Relaxed structures from a DFT study of an O vacancy near the interface of amorphous HfO2 on amorphous Al2O3

They can include metastable forms and reference structures, such as a clean host or a free molecule. Learned potentials proposed many of the starting structures, and made any amorphous part.

A periodic cell (Al104Hf80O315, charge +1, net moment 1 μB), relaxed in HSE06:
499
Lattice="11 11 0 -11 11 0 0 0 23.3476" pbc="T T T"
Al 3.324 7.178 0.017
Al 3.318 18.16 0.011
O 0.749 4.516 0.133
O 0.768 15.52 0.156
Hf 0.055 17.553 0.249
Hf 0.048 6.552 0.261
Hf 1.204 9.504 0.306
Hf 1.203 20.507 0.317
Hf -6.303 13.284 0.412
Hf 4.695 13.263 0.434
O -1.337 3.072 0.492
O 3.775 5.466 0.522
O -8.582 11.177 0.508
O -1.314 14.074 0.507
O 3.764 16.448 0.522
O 7.115 7.248 0.617
O -3.863 7.275 0.592
O 2.434 11.161 0.555
Hf -2.822 12.843 0.784
Hf 8.163 12.832 0.785
Hf -6.484 9.989 0.961
Hf 4.496 10.009 1.025
O -0.96 8.222 1.141
Hf 8.056 8.931 1.069
Hf -2.945 8.959 1.056
O 1.792 7.637 1.15
O 1.744 18.618 1.155
O -0.968 19.207 1.152
O -6.577 7.815 1.33
O 4.413 7.845 1.35
O -2.392 10.988 1.459
O 8.587 10.979 1.475
O -3.556 4.984 1.567
O -3.524 15.969 1.567
O 0.971 1.918 1.663
O 1.008 12.941 1.684
Hf 5.37 5.797 1.828
O -4.682 9.841 1.778
O 6.317 9.826 1.791
Hf -5.672 5.792 1.859
O -5.931 14.737 1.93
O -0.843 5.596 1.989
O -6.598 12.137 1.991
O 4.395 12.098 2.004
O 5.043 14.725 1.962
O -0.817 16.62 2.004
Hf 0.042 3.743 2.116
Hf 0.088 14.769 2.152
O 0.854 9.926 2.298
O 0.854 20.883 2.318
O -7.594 9.922 2.616
O -3.945 12.752 2.576
O 7.05 12.757 2.607
Hf -8.665 11.712 2.737
O 3.433 9.899 2.778
Hf 2.34 11.717 2.768
O 1.663 4.382 2.931
Hf 2.865 7.958 3.059
Hf -0.395 8.478 3.128
O -2.585 9.051 3.146
O 1.63 15.417 3.084
Hf 2.88 18.985 3.056
Hf -0.359 19.387 3.143
O 8.435 9.029 3.153
Hf -2.57 5.263 3.287
O 3.887 6.257 3.298
Hf 7.409 10.895 3.344
Hf -2.548 16.256 3.298
O 3.877 17.26 3.314
Hf -3.605 10.903 3.366
O -1.46 3.481 3.53
O -4.41 6.443 3.494
O -1.448 14.479 3.526
O -4.402 17.431 3.486
O 1.1 7.31 3.568
Hf -5.699 13.565 3.614
Hf 5.294 13.626 3.678
O 1.143 18.23 3.692
O -1.621 6.983 4.133
O -7.53 12.818 4.118
O 3.481 12.836 4.133
O -1.588 17.965 4.169
O -3.887 14.968 4.337
O -3.896 3.978 4.351
O -9.735 11.83 4.439
Hf 2.652 4.988 4.498
O -2.019 11.581 4.469
O 8.959 11.57 4.491
O 1.275 11.846 4.471
O -6.443 15.165 4.548
O 4.532 15.23 4.617
Hf 2.623 16.135 4.631
Hf -3.579 7.932 4.699
Hf 7.462 7.914 4.721
O -4.666 9.74 4.686
O 6.329 9.738 4.669
O -7.782 8.526 4.932
O -0.285 9.207 4.971
O -0.257 20.174 4.986
O -4.522 12.533 5.111
Hf -2.603 13.517 5.055
Hf 8.393 13.521 5.068
O 3.129 8.311 5.18
O 6.459 12.574 5.18
O 1.854 3.459 5.532
Hf -0.239 11.13 5.515
Hf 10.768 11.121 5.49
O 1.903 14.501 5.592
Hf -5.254 16.505 5.584
Hf -5.268 5.548 5.658
O 1.258 6.043 5.737
O -3.243 6.084 5.794
O -5.26 7.574 5.84
O 5.728 7.56 5.809
O -3.248 17.059 5.756
Hf -6.365 9.275 6.003
Hf 4.712 9.323 5.982
O 1.328 17.051 6.041
Hf -0.651 7.208 6.061
O -6.808 11.258 6.06
O 4.176 11.26 6.059
Hf -8.358 12.618 6.106
Hf 2.623 12.623 6.108
O -0.944 16.086 6.137
Hf -0.467 18.178 6.071
O -0.724 2.088 6.179
O -0.964 5.116 6.179
O -2.449 8.621 6.192
O 8.542 8.631 6.207
O -0.721 13.093 6.203
O 3.802 5.77 6.309
O 3.818 16.842 6.482
O -9.587 11.043 6.842
O -2.877 3.182 6.935
Hf 2.549 7.199 6.91
O 1.411 11.004 6.855
O -2.908 14.169 6.92
Hf 0.653 4.181 6.974
O -6.615 13.806 7.006
O 4.338 13.808 6.994
Hf 0.627 15.116 7.026
O 0.779 8.23 7.215
Hf -5.35 12.228 7.184
Hf 5.651 12.251 7.203
O 0.911 19.212 7.306
O -1.107 10.626 7.416
O 9.904 10.636 7.419
O -4.724 5.003 7.539
Hf -2.592 5.117 7.532
O -3.274 11.798 7.508
O -4.734 16.017 7.496
Hf -2.574 16.118 7.482
Hf -3.068 9.816 7.612
Hf 7.945 9.849 7.591
O 5.883 10.079 7.606
O 7.724 11.834 7.575
O -5.106 10.084 7.668
Hf 2.537 17.95 7.655
O 1.6 2.476 7.818
O -7.295 8.675 7.821
O 3.663 8.694 7.81
O 1.589 13.41 7.845
O -1.416 17.938 7.846
O -1.495 6.971 7.884
Hf -1.55 1.824 8.097
Hf -1.594 12.799 8.1
O 1.599 5.601 8.176
O -0.881 3.841 8.425
Hf 0.625 9.928 8.388
O -0.942 14.805 8.429
O 1.518 16.308 8.392
Hf 0.645 20.936 8.37
O -7.127 11.746 8.621
O 3.881 11.788 8.643
Hf 4.849 15.039 8.617
Hf -6.023 15.024 8.699
O 5.987 13.385 8.923
O -4.976 13.311 8.95
O 4.116 16.899 9.32
O 0.024 0.825 9.368
O 8.358 9.21 9.371
O -2.538 9.281 9.416
Hf -6.703 9.891 9.4
Hf 4.273 9.935 9.407
O -0.032 11.778 9.388
O -2.629 16.483 9.532
O 3.213 3.494 9.572
O -2.6 5.488 9.572
O 4.229 5.841 9.555
Hf -8.75 12.637 9.573
Hf 2.213 12.639 9.614
O -8.862 10.323 9.734
O 2.124 10.346 9.73
O 3.175 14.502 9.695
Hf -1.544 7.343 9.903
O 0.142 8.574 9.939
Hf -1.59 18.333 9.864
O 2.174 18.299 9.892
O -0.03 19.698 9.916
O -2.073 2.207 10.017
Hf 2.217 5.258 9.976
O -5.177 8.432 10.01
O -2.135 13.184 10.011
O 5.75 8.456 10.053
Hf 2.185 16.245 10.293
O -5.145 10.904 10.41
O 5.888 10.961 10.351
O 0.848 3.893 10.53
Hf -1.382 4.091 10.55
Hf -1.421 15.067 10.535
O 0.77 14.822 10.573
O 2.367 7.106 10.712
O -5.335 14.922 10.813
O 5.607 14.986 10.799
Hf -6.422 7.114 10.883
Hf -5.335 12.843 10.91
Hf 5.59 12.898 10.868
Hf 4.513 7.217 10.993
O -0.507 17.06 11.025
O -0.511 6.063 11.075
Hf -3.741 9.595 11.088
Hf 7.252 9.624 11.077
O -7.359 8.915 11.201
O 3.659 9.114 11.242
O -7.242 12.515 11.213
O 3.713 12.472 11.239
Hf -0.768 0.903 11.312
Hf -0.825 11.858 11.319
Hf 1.52 19.877 11.331
O 1.339 1.505 11.538
O -2.617 7.873 11.514
Hf 1.567 8.927 11.479
O -2.646 18.873 11.496
O 1.279 12.46 11.581
O -2.78 11.292 11.784
O 8.267 11.284 11.755
O -4.834 6.479 12.032
O 3.205 16.973 12.003
O -0.736 2.774 12.119
O -2.75 4.409 12.056
Al -4.475 4.73 12.062
O 6.126 6.476 12.064
O -0.04 10.121 12.126
O -0.838 13.713 12.121
O -2.754 15.442 12.066
Al -4.484 15.737 12.08
O 0.021 21.153 12.084
Al 0.972 3.255 12.19
Al 0.863 14.192 12.232
Al -8.225 12.226 12.702
Al 2.733 12.226 12.728
O -4.517 13.086 12.744
O 6.461 13.064 12.688
Al -0.23 6.285 12.818
Al -0.265 17.279 12.779
O 1.107 18.454 12.822
Al -3.502 7.313 12.993
O 1.081 7.504 13.012
O -4.159 9.082 13.012
O 6.817 9.093 12.996
Al -3.52 18.325 12.981
O 0.75 4.827 13.12
O 0.633 15.784 13.114
O -8.854 10.492 13.211
O 2.116 10.46 13.225
Al 8.116 12.319 13.322
O 2.283 2.91 13.368
Al -2.886 12.334 13.361
O 2.232 13.917 13.358
O -1.928 6.315 13.578
O -6.721 11.638 13.62
O 9.847 11.76 13.638
O -1.943 17.344 13.575
Al 2.737 17.619 13.628
Al 2.663 6.672 13.749
O -1.182 11.745 13.684
O 4.232 11.666 13.657
O -4.423 4.582 13.853
Al -10.642 10.686 13.864
Al 0.317 10.678 13.894
O -4.432 15.589 13.874
Al -2.634 4.533 13.976
O -7.467 8.208 13.996
O 3.532 8.231 14.024
Al -2.64 15.545 13.988
Al -5.371 12.541 14.223
Al 5.626 12.55 14.196
O -2.371 2.798 14.276
Al -7.416 10.034 14.258
Al 3.58 10.05 14.282
O -2.37 13.814 14.313
O 4.343 5.877 14.473
O 7.019 11.466 14.515
O 4.37 16.874 14.474
O -3.978 11.463 14.552
Al 1.534 4.094 14.691
O -4.25 7.297 14.746
O 6.745 7.314 14.744
Al -4.168 9.696 14.68
Al 6.828 9.701 14.669
Al 1.513 15.095 14.683
O 0.862 1.209 14.895
Al -0.775 2.124 14.89
O 0.86 12.204 14.89
Al -0.782 13.122 14.924
Al -6.114 7.536 15.02
Al 4.895 7.541 15.029
Al -5.641 15.613 15.135
Al 5.381 15.617 15.126
O 1.948 16.842 15.072
O 1.933 5.84 15.162
O -0.193 9.644 15.231
O -0.177 20.642 15.192
O -0.173 3.823 15.325
O -5.828 9.498 15.296
O 5.173 9.517 15.298
O -5.794 13.801 15.403
O 5.223 13.807 15.386
O -0.171 14.811 15.353
O -2.778 9.162 15.63
O 8.229 9.172 15.61
O -2.588 5.191 15.797
O -7.911 10.841 15.769
O 3.065 10.824 15.791
O -2.582 16.205 15.801
Al -2.797 7.284 15.891
Al -2.788 18.292 15.88
O 2.396 3.206 16.006
Al -8.81 12.357 16.039
Al 2.185 12.355 16.044
O 2.397 14.201 15.988
O -1.026 7.067 16.21
O -1.016 18.077 16.198
Al 9.324 10.414 16.34
O -1.358 12.205 16.323
O 9.628 12.211 16.292
Al -0.77 5.172 16.442
Al -1.684 10.407 16.359
Al -0.759 16.184 16.441
Al 0.04 8.448 16.513
Al 0.057 19.457 16.484
O -6.69 7.339 16.682
O 4.332 7.348 16.688
Al 2.267 17.256 16.81
Al 2.226 6.247 16.881
O -5.167 15.887 16.881
O 5.841 15.88 16.877
Al -6.654 10.314 16.999
Al 4.346 10.317 17.008
O 1.622 18.923 17.141
O 1.608 7.922 17.177
Al -5.499 13.407 17.171
Al 5.503 13.411 17.157
Al -3.373 4.661 17.335
O -5.695 11.732 17.349
O 5.302 11.738 17.327
Al -3.378 15.671 17.331
O 0.686 5.499 17.395
O 7.244 13.85 17.365
O -3.756 13.857 17.362
O 0.72 16.506 17.356
O -3.642 7.15 17.486
O -3.631 18.156 17.48
O -0.66 9.69 17.642
O -2.991 10.978 17.603
O 8.022 10.974 17.601
Al -2.496 12.655 17.557
Al 8.511 12.655 17.55
O -0.641 20.702 17.615
O -8.525 12.552 17.75
O 2.475 12.557 17.75
Al 2.526 3.387 17.801
Al -5.383 7.619 17.809
Al 5.633 7.631 17.814
Al 2.53 14.395 17.782
O -1.441 4.362 17.932
O 3.174 5.182 17.94
O -1.416 15.385 17.939
O 3.186 16.178 17.894
O -5.475 9.338 18.017
O 5.534 9.348 18.023
O -8.043 10.071 18.19
O 2.961 10.077 18.206
O -6.602 14.175 18.415
O 4.4 14.17 18.41
Al 4.894 15.982 18.446
Al 4.894 4.994 18.457
Al 2.113 8.672 18.7
Al -4.136 10.258 18.687
Al 6.881 10.256 18.691
Al 2.115 19.657 18.677
O 1.152 3.541 18.964
O 1.166 14.55 18.953
Al 0.151 16.051 19.034
O -1.87 2.043 19.126
Al 0.133 5.046 19.061
O -3.392 5.125 19.077
O -1.869 13.052 19.123
O -3.386 16.126 19.071
O -5.685 6.581 19.171
O 5.329 6.593 19.175
Al -0.305 10.384 19.233
Al -8.312 11.506 19.243
Al 2.685 11.517 19.249
Al -0.305 21.373 19.223
Al -2.989 6.969 19.268
Al -2.982 17.965 19.266
O -1.269 6.873 19.518
O -3.35 8.864 19.489
O 7.664 8.857 19.486
O -1.263 17.864 19.515
Al -2.199 3.827 19.577
O -10.139 11.623 19.556
O 0.857 11.639 19.557
Al -2.181 14.837 19.577
O 0.674 8.994 19.686
O 0.674 19.981 19.663
O 3.056 18.924 19.942
O 1.112 6.252 19.987
O 3.053 7.924 19.953
O 1.123 17.252 19.968
O -4.295 11.429 20.088
O 6.708 11.427 20.087
Al 1.004 2.293 20.197
Al 1.004 13.314 20.2
O -8.245 12.994 20.28
O 2.754 12.998 20.284
O -5.652 15.449 20.266
O 5.352 15.435 20.265
O -1.55 10.788 20.382
O 9.451 10.776 20.381
Al -7.028 14.224 20.387
Al 3.979 14.215 20.386
O -0.76 4.23 20.545
Al 0.006 7.559 20.466
O -7.216 10.645 20.526
O 3.778 10.653 20.538
Al -2.735 12.283 20.517
Al 8.265 12.273 20.52
O -0.735 15.216 20.547
Al 0.013 18.553 20.458
Al 2.69 6.317 20.791
O -3.172 14.04 20.841
Al 2.697 17.313 20.779
O 7.829 14.028 20.854
Al -5.269 6.094 20.969
Al 5.73 6.104 20.976
O -3.734 6.995 20.993
O -3.726 17.989 20.997
O 2.987 4.543 21.131
Al -7.013 8.891 21.131
Al 3.989 8.899 21.137
O 2.99 15.537 21.123
Al -3.746 8.733 21.195
Al 7.257 8.727 21.19
Al -5.716 11.31 21.241
Al 5.287 11.3 21.251
O 5.065 13.243 21.427
O -5.937 13.255 21.415
O -5.332 9.381 21.526
O 5.675 9.383 21.499
Al -4.615 14.499 21.629
Al 6.382 14.491 21.635
O -6.671 6.97 21.708
O 4.331 6.98 21.716
O 0.482 2.42 21.903
O 0.503 13.428 21.916
Al -1.444 10.647 22.124
Al 9.546 10.625 22.123
O 0.086 8.092 22.178
O 0.078 19.09 22.169
Al -0.623 3.882 22.34
O -2.506 12.029 22.293
O 8.477 12.004 22.301
O -4.593 5.101 22.388
O 1.948 6.357 22.442
O -2.605 9.331 22.416
O 8.387 9.311 22.428
Al -0.61 14.874 22.353
O -4.598 16.105 22.398
O 1.948 17.352 22.428
O -1.55 5.555 22.723
O -1.546 16.543 22.72
O -7.866 8.972 22.774
O 3.143 8.99 22.778
Al 2.512 4.58 22.904
O -10.923 10.952 22.872
O 0.101 10.971 22.863
Al 2.514 15.567 22.892
O -5.834 11.395 23.017
O 5.166 11.372 23.035
O -8.173 13.817 23.234
O 2.838 13.803 23.235
Al 1.353 1.567 23.272
Al -3.226 5.745 23.313
Al 1.359 12.562 23.29
O -4.374 13.726 23.279
O 6.614 13.725 23.297
Al -3.214 16.731 23.314

A periodic cell (Al104Hf80O315), relaxed in HSE06:
499
Lattice="11 11 0 -11 11 0 0 0 23.3476" pbc="T T T"
Al 3.314 7.171 0.014
Al 3.314 18.17 0.014
O 0.762 4.526 0.148
Hf 0.05 6.561 0.238
O 0.762 15.525 0.151
Hf 0.05 17.561 0.245
Hf 1.193 9.512 0.34
Hf 1.196 20.518 0.337
Hf -6.3 13.298 0.435
Hf 4.701 13.296 0.432
O -1.321 3.075 0.507
O 3.765 5.463 0.522
O -8.588 11.187 0.521
O 2.411 11.181 0.528
O -1.321 14.074 0.508
O 3.763 16.461 0.523
O -3.855 7.267 0.605
O 7.136 7.267 0.606
Hf -2.828 12.843 0.795
Hf 8.173 12.842 0.796
Hf -6.478 9.997 0.964
Hf 4.519 10 0.968
O -0.937 8.237 1.146
Hf -2.926 8.948 1.073
Hf 8.069 8.949 1.076
O 1.746 7.616 1.159
O 1.747 18.622 1.155
O -0.948 19.229 1.152
O -6.575 7.826 1.327
O 4.423 7.829 1.33
O -2.405 10.988 1.468
O 8.593 10.986 1.468
O -3.536 4.984 1.583
O -3.536 15.984 1.581
O 1.003 1.956 1.68
O 1.003 12.952 1.682
O -4.677 9.828 1.788
O 6.319 9.831 1.792
Hf -5.655 5.813 1.858
Hf 5.35 5.816 1.856
O -0.818 5.644 2.006
O -6.6 12.147 1.998
O 4.399 12.145 1.995
O -5.941 14.755 1.959
O 5.058 14.752 1.955
O -0.822 16.636 2.007
Hf 0.074 3.783 2.148
Hf 0.076 14.78 2.153
O 0.873 9.871 2.345
O 0.863 20.882 2.337
O -7.585 9.933 2.62
O 3.423 9.933 2.634
O -3.944 12.758 2.606
O 7.055 12.758 2.604
Hf -8.648 11.731 2.75
Hf 2.352 11.727 2.753
O 1.629 4.417 3.069
Hf 2.894 7.996 3.062
Hf -0.342 8.35 3.147
O 1.627 15.423 3.072
Hf 2.891 18.996 3.058
Hf -0.35 19.37 3.149
O -2.553 9.032 3.156
O 8.44 9.035 3.16
Hf -2.572 5.266 3.321
O 3.894 6.271 3.315
Hf -2.569 16.265 3.317
O 3.891 17.272 3.315
Hf -3.603 10.892 3.361
Hf 7.391 10.893 3.365
O -1.458 3.49 3.526
O -4.403 6.461 3.493
O -1.46 14.487 3.528
O -4.401 17.459 3.493
O 1.174 7.204 3.702
Hf -5.703 13.631 3.666
Hf 5.296 13.63 3.663
O 1.164 18.221 3.694
O -7.511 12.828 4.138
O 3.489 12.823 4.136
O -1.579 6.963 4.182
O -1.585 17.965 4.179
O -3.907 3.964 4.331
O -3.909 14.966 4.335
O -9.729 11.855 4.446
O 1.268 11.853 4.448
O -2.031 11.566 4.48
O 8.97 11.567 4.478
Hf 2.613 5.149 4.611
O -6.484 15.23 4.618
O 4.521 15.23 4.609
Hf 2.617 16.147 4.621
Hf -3.532 7.93 4.732
Hf 7.463 7.927 4.733
O -4.636 9.746 4.712
O 6.359 9.743 4.717
O -7.761 8.538 4.931
O 3.236 8.525 4.944
O -0.235 9.157 4.981
Hf 8.391 13.511 5.049
O -0.244 20.168 4.984
O 6.459 12.558 5.145
Hf -2.609 13.51 5.053
O -4.542 12.563 5.153
Hf -0.23 11.108 5.489
Hf 10.773 11.117 5.486
O 1.907 3.516 5.586
Hf -5.277 5.554 5.642
O 1.91 14.509 5.583
O -3.248 6.041 5.747
Hf -5.274 16.545 5.651
O -3.253 17.041 5.756
O -5.23 7.583 5.864
O 5.764 7.576 5.865
Hf -6.349 9.28 6.015
Hf 4.651 9.277 6.019
O 1.329 17.055 6.042
O -0.93 5.097 6.143
O 1.339 6.054 6.057
Hf -0.47 7.188 6.09
O -6.818 11.262 6.088
O 4.178 11.257 6.088
Hf -8.365 12.629 6.102
Hf 2.629 12.621 6.097
O -0.938 16.091 6.14
Hf -0.475 18.182 6.085
O -0.715 2.082 6.18
O -2.426 8.608 6.224
O 8.569 8.605 6.225
O -0.72 13.076 6.184
O 3.815 5.872 6.47
O 3.815 16.87 6.459
O -9.59 11.028 6.833
O 1.408 11.015 6.83
O -2.886 3.177 6.906
O -2.891 14.174 6.911
Hf 0.642 4.132 7.029
O -6.65 13.81 7.02
O 4.348 13.81 6.996
Hf 0.64 15.126 7.022
Hf -5.349 12.235 7.197
Hf 5.65 12.237 7.192
O 0.927 8.201 7.327
O 0.914 19.207 7.312
O -1.099 10.623 7.409
O 9.9 10.626 7.411
O -4.72 5.004 7.517
Hf -2.57 5.112 7.485
O -3.27 11.817 7.517
O 7.728 11.821 7.508
O -4.727 16 7.532
Hf -2.569 16.11 7.488
Hf 2.566 6.952 7.637
Hf -3.07 9.831 7.592
Hf 7.926 9.834 7.585
O -5.112 10.109 7.679
O 5.885 10.11 7.677
Hf 2.548 17.955 7.652
O 1.604 2.431 7.84
O -7.295 8.688 7.828
O 3.705 8.681 7.846
O 1.598 13.418 7.835
O -1.411 6.935 7.859
O -1.411 17.929 7.859
Hf -1.573 1.798 8.083
Hf -1.574 12.799 8.088
O -0.928 3.804 8.42
O 1.495 5.364 8.427
Hf 0.641 9.939 8.376
O -0.929 14.806 8.423
O 1.519 16.324 8.395
Hf 0.643 20.937 8.365
Hf 4.88 15.029 8.617
O -7.13 11.774 8.671
O 3.881 11.798 8.666
Hf -6.104 15.021 8.658
O -4.999 13.339 8.945
O 6.002 13.363 8.925
O 4.128 16.894 9.308
O 0 0.807 9.371
O 4.122 5.87 9.371
O -2.594 9.239 9.382
O 8.373 9.229 9.376
Hf -6.715 9.912 9.415
Hf 4.279 9.942 9.42
O -0.015 11.806 9.376
O -2.616 5.478 9.533
O -2.622 16.481 9.534
Hf -8.785 12.643 9.616
Hf 2.214 12.652 9.614
O 3.175 3.509 9.69
O -8.876 10.328 9.741
O 2.125 10.355 9.724
O 3.19 14.507 9.681
Hf -1.561 7.325 9.87
O 0.028 8.652 9.925
Hf -1.584 18.33 9.869
O 2.217 18.3 9.911
O -0.017 19.684 9.917
O -2.126 2.17 9.991
O -5.201 8.447 10.016
O 5.767 8.46 10.04
O -2.126 13.184 9.999
O 2.302 7.277 10.063
Hf 2.174 5.21 10.291
Hf 2.202 16.232 10.286
O -5.15 10.925 10.428
O 5.862 10.951 10.41
Hf -1.422 4.047 10.525
Hf -1.419 15.062 10.528
O 0.778 3.778 10.557
O 0.787 14.813 10.569
O -5.386 14.957 10.801
O 5.613 14.983 10.793
Hf -6.448 7.127 10.872
Hf 4.488 7.18 10.891
Hf -5.398 12.869 10.894
Hf 5.588 12.895 10.873
O -0.484 6.025 11.006
O -0.498 17.053 11.022
Hf -3.746 9.595 11.074
Hf 7.239 9.602 11.078
O -7.366 8.936 11.221
O 3.631 9.022 11.238
O -7.288 12.49 11.246
O 3.708 12.489 11.248
Hf -0.807 0.838 11.299
Hf -0.815 11.861 11.303
Hf 1.519 19.875 11.342
Hf 1.522 8.896 11.397
O -2.622 7.858 11.496
O -2.648 18.859 11.496
O 1.283 1.443 11.584
O 1.28 12.46 11.583
O -2.761 11.275 11.769
O 8.249 11.264 11.77
O -2.76 4.419 12.045
O -4.854 6.483 12.026
O 6.11 6.486 12.024
O -2.768 15.433 12.041
O 3.209 16.956 12.005
O -0.839 2.691 12.111
Al -4.486 4.738 12.06
O -0.025 10.133 12.104
O -0.835 13.716 12.117
Al -4.501 15.75 12.058
O -0.009 21.108 12.106
Al 0.864 3.167 12.229
Al 0.87 14.186 12.231
Al -8.263 12.206 12.731
Al 2.733 12.211 12.732
O -4.534 13.065 12.712
O 6.463 13.065 12.694
Al -0.265 6.266 12.765
O 1.053 7.472 12.813
Al -0.263 17.268 12.776
O 1.111 18.44 12.825
Al -3.512 7.311 12.977
O -4.158 9.077 13.001
O 6.821 9.083 13.001
Al -3.539 18.313 12.973
O 0.625 4.764 13.093
O 0.637 15.776 13.116
O -8.871 10.46 13.224
O 2.116 10.46 13.222
Al -2.888 12.321 13.336
Al 8.118 12.318 13.327
O 2.231 2.901 13.359
O 2.233 13.908 13.365
Al 2.814 6.553 13.528
O -1.944 6.316 13.56
O -6.751 11.641 13.646
O 4.239 11.641 13.648
O -1.941 17.323 13.565
Al 2.733 17.605 13.627
O -1.181 11.738 13.676
O 9.826 11.725 13.675
O -4.425 4.58 13.852
Al -10.662 10.662 13.874
Al 0.326 10.671 13.875
O -4.422 15.578 13.85
Al -2.635 4.529 13.97
O -7.469 8.193 13.999
O 3.531 8.195 14.007
Al -2.636 15.535 13.964
Al -5.374 12.532 14.205
Al 5.622 12.535 14.191
O -2.373 2.795 14.29
Al -7.424 10.018 14.266
Al 3.569 10.014 14.266
O -2.375 13.802 14.294
O 4.396 5.854 14.479
O -3.983 11.454 14.531
O 7.014 11.459 14.52
O 4.368 16.861 14.477
Al 1.521 4.099 14.667
O -4.253 7.298 14.74
O 6.746 7.304 14.74
Al -4.172 9.687 14.668
Al 6.824 9.692 14.669
Al 1.511 15.085 14.683
O 0.859 1.19 14.891
Al -0.781 2.108 14.907
O 0.856 12.198 14.89
Al -0.787 13.112 14.912
O 1.973 5.838 15.034
Al -6.116 7.525 15.017
Al 4.879 7.527 15.018
Al -5.604 15.597 15.134
Al 5.379 15.604 15.124
O 1.946 16.835 15.075
O -0.195 9.636 15.211
O -0.183 20.626 15.211
O -0.172 3.803 15.335
O -5.831 9.493 15.291
O 5.169 9.5 15.302
O -0.176 14.802 15.349
O -5.77 13.787 15.402
O 5.223 13.794 15.387
O -2.782 9.163 15.625
O 8.222 9.167 15.617
O -2.581 5.189 15.796
O -7.92 10.824 15.779
O 3.069 10.819 15.778
O -2.584 16.192 15.797
Al -2.798 7.287 15.885
Al -2.798 18.288 15.881
O 2.397 3.195 15.978
Al 2.185 12.346 16.037
Al -8.812 12.351 16.033
O 2.396 14.195 15.989
O -1.026 7.068 16.201
O -1.026 18.068 16.204
Al -1.682 10.404 16.349
Al 9.319 10.406 16.345
O -1.361 12.202 16.318
O 9.639 12.203 16.314
Al -0.756 5.176 16.427
Al -0.763 16.176 16.435
Al 0.05 8.445 16.494
Al 0.046 19.445 16.503
O -6.696 7.333 16.679
O 4.305 7.334 16.681
Al 2.285 6.258 16.772
Al 2.266 17.252 16.81
O -5.148 15.878 16.88
O 5.841 15.879 16.873
Al -6.661 10.312 17.005
Al 4.343 10.311 16.997
O 1.62 7.917 17.14
Al -5.488 13.395 17.173
Al 5.508 13.401 17.158
O 1.616 18.917 17.153
Al -3.375 4.665 17.328
O 0.734 5.498 17.33
O 5.306 11.728 17.345
Al -3.367 15.661 17.335
O -5.684 11.719 17.365
O -3.749 13.847 17.372
O 7.249 13.852 17.359
O 0.717 16.499 17.352
O -3.647 7.154 17.479
O -3.643 18.161 17.48
O -0.65 9.691 17.628
O -2.985 10.974 17.605
O 8.012 10.974 17.601
Al -2.485 12.649 17.563
Al 8.508 12.65 17.555
O -0.652 20.695 17.628
O -8.511 12.556 17.74
O 2.479 12.55 17.745
Al 2.537 3.396 17.767
Al -5.388 7.618 17.804
Al 5.615 7.622 17.804
Al 2.532 14.387 17.78
O -1.4 4.387 17.94
O 3.192 5.174 17.875
O -1.415 15.378 17.939
O 3.184 16.172 17.894
O -5.485 9.333 18.015
O 5.521 9.338 18.019
O -8.05 10.075 18.198
O 2.958 10.071 18.197
Al 4.896 4.986 18.442
O -6.593 14.17 18.412
O 4.405 14.169 18.408
Al 4.894 15.982 18.444
Al 2.115 8.655 18.674
Al -4.151 10.27 18.679
Al 6.86 10.263 18.685
Al 2.11 19.661 18.684
O 1.177 3.545 18.944
Al 0.167 5.044 19.011
O 1.167 14.543 18.952
Al 0.155 16.046 19.031
O -1.87 2.055 19.123
O -3.378 5.128 19.065
O -1.863 13.051 19.131
O -3.381 16.13 19.071
O -5.687 6.581 19.166
O 5.316 6.585 19.166
Al -0.304 10.377 19.228
Al -8.315 11.517 19.243
Al 2.687 11.51 19.244
Al -0.306 21.383 19.228
Al -2.994 6.98 19.262
Al -2.991 17.978 19.264
O -1.278 6.894 19.508
O -3.367 8.874 19.487
O 7.646 8.872 19.492
O -10.143 11.642 19.548
O -1.272 17.884 19.509
Al -2.174 3.844 19.578
O 0.86 11.633 19.556
Al -2.18 14.839 19.583
O 0.68 8.988 19.667
O 0.674 19.992 19.673
O 3.056 7.928 19.943
O 3.055 18.931 19.946
O 1.118 6.257 19.953
O 1.119 17.259 19.961
O -4.297 11.435 20.089
O 6.705 11.435 20.087
Al 1.005 2.314 20.197
Al 1.006 13.306 20.2
O -8.245 12.998 20.283
O 2.758 12.998 20.279
O -5.648 15.447 20.263
O 5.355 15.444 20.262
Al 0.006 7.558 20.449
O -1.547 10.783 20.384
O 9.452 10.79 20.384
Al -7.024 14.223 20.382
Al 3.979 14.222 20.384
O -0.724 4.223 20.541
O -7.215 10.654 20.528
O 3.784 10.653 20.531
Al -2.734 12.281 20.523
Al 8.266 12.286 20.521
O -0.734 15.227 20.547
Al 0.005 18.558 20.455
Al 2.691 6.322 20.775
O -3.167 14.041 20.849
Al 2.693 17.321 20.779
O 7.842 14.047 20.851
Al -5.273 6.101 20.971
Al 5.727 6.102 20.971
O -3.741 7 20.984
O -3.738 17.999 20.987
O 2.986 4.546 21.117
Al -7.017 8.902 21.137
Al 3.982 8.9 21.136
O 2.989 15.545 21.119
Al -3.753 8.738 21.196
Al 7.248 8.735 21.199
Al -5.717 11.321 21.249
Al 5.285 11.317 21.248
O -5.932 13.259 21.417
O 5.072 13.258 21.417
O -5.337 9.39 21.538
O 5.664 9.389 21.532
Al -4.613 14.502 21.633
Al 6.392 14.501 21.633
O -6.673 6.978 21.709
O 4.327 6.98 21.709
O 0.495 2.425 21.911
O 0.495 13.425 21.912
Al -1.456 10.637 22.127
Al 9.541 10.639 22.128
O 0.068 8.085 22.16
O 0.067 19.085 22.165
O -2.517 12.022 22.3
O 8.479 12.023 22.3
Al -0.616 3.878 22.35
O -4.593 5.11 22.393
O 1.945 6.361 22.423
O -2.614 9.323 22.425
O 8.386 9.324 22.427
Al -0.616 14.879 22.355
O -4.594 16.11 22.393
O 1.945 17.359 22.426
O -1.553 5.539 22.721
O -1.553 16.542 22.725
O -7.871 8.982 22.779
O 3.127 8.981 22.78
Al 2.514 4.583 22.892
O -10.928 10.955 22.883
O 0.074 10.955 22.886
Al 2.513 15.581 22.893
O -5.831 11.409 23.026
O 5.169 11.406 23.026
O -8.163 13.824 23.231
O 2.837 13.82 23.23
Al 1.362 1.583 23.287
Al -3.219 5.733 23.328
Al 1.36 12.579 23.289
O -4.374 13.737 23.292
O 6.627 13.737 23.292
Al -3.22 16.736 23.326
